Calculated properties

r²SCAN+rVV10 run on MgKSb (space group P4/nmm) finished: density = 3.27 g/cm³, energy above competing phases = -128 meV/atom, cohesive energy = 2.59 eV/atom
r²SCAN+U+rVV10 run on CoBi2O5 (space group P21) finished: volume = 12.9 Å³ per atom
DFT (r2SCAN) run on IrLa2CaO6 (space group C2/m) (remark: the magnetic order is undecided) finished: largest atomic moment = 0.49 μB, magnetisation = 0.08 T, size of the spin polarisation at Fermi level = 100 %, lead of parallel spins over the best other order = 0.0 meV per magnetic atom
the RPA on a second structure type (on r²SCAN's orbitals) run on NaRaP (space group P63/mmc), type: half-Heusler finished: relative energy of the half-Heusler form by the RPA = 29 meV per atom, absolute RPA energy difference from the half-Heusler form = 29 meV per atom
DFT (r2SCAN) run on LiMgNbO4 (space group P4122) finished: net moment = 0.00 μB per atom
DFT (r2SCAN) run on Zn4CdO5 (space group Pca21) finished: calculated band gap = 0.87 eV
r²SCAN+rVV10 run on K3Ag3P2 (space group R-3m), (0001) surface (remark: may be polar) finished: surface energy = 0.56 J/m²
r²SCAN+rVV10 run on MnLuAsTe (space group P4/nmm), (001) surface finished: surface energy = 0.53 J/m²
DFT (r2SCAN) run on VCrCoCaSe6 (space group C2/m) finished: density = 4.83 g/cm³, energy above competing phases = 75 meV/atom, cohesive energy = 3.97 eV/atom, states at Fermi level = 0.25 per eV per atom
DFT (r2SCAN) run on CoMn11Ge4 (space group Pmm2) finished: volume = 13.8 Å³ per atom
DFT (r2SCAN) run on Ti2Zn3N4 (space group Cm) finished: energy of formation = -0.92 eV per atom
DFT (r2SCAN) run on Al9Fe6Ge (space group P4mm), (001) surface finished: surface energy = 1.34 J/m²
DFT (r2SCAN) run on Si3B4 (space group P-1) finished: volume = 12.5 Å³ per atom
r²SCAN+D4 run on C13H7N3Se (space group P21) finished: volume = 10.9 Å³ per atom
DFT (r2SCAN) run on HfY2O5 (space group C2/m) finished: volume = 14.0 Å³ per atom
r²SCAN+rVV10 run on VSc2CoN4 (space group P21/c) finished: net moment = 0.00 μB per atom
hybrid DFT (HSE06) run on Fe2Se3 (space group Imm2) finished: calculated band gap = 1.70 eV
DFT (r2SCAN) run on Ru4B (space group Cm) finished: energy of formation = -0.10 eV per atom
r²SCAN+rVV10 run on AgSbTe (space group P2/c), (001) surface finished: surface energy = 0.38 J/m²
DFT (r2SCAN) run on Ga3WN5 (space group P21) finished: volume = 13.1 Å³ per atom
r²SCAN+rVV10 run on MoRuIn2Se6 (space group P21/c) finished: net moment = 0.00 μB per atom
r²SCAN+rVV10 run on Cs2HgS2 (space group I4/mmm) finished: density = 4.21 g/cm³, energy above competing phases = 30 meV/atom, cohesive energy = 2.71 eV/atom
DFT (PBEsol) run on ZnCo2Fe (space group Fm-3m) finished: net moment = 1.19 μB per atom
DFT (PBEsol) run on Ti4InK4SbTe8 (space group P3m1) finished: shear modulus = 18 GPa, Young's modulus = 46 GPa